crystal; symmetry; method; enthalpy of formation [eV per atom]
Hf3NiAu2Zn3; P-62m; DFT-r2SCAN; -0.43
AuRhTe2; R-3m; r2SCAN+rVV10; -0.22
Cs2TlVSe4; I-42m; r2SCAN+rVV10; -1.06
YMgZr2N; P4/mmm; DFT-r2SCAN; -0.78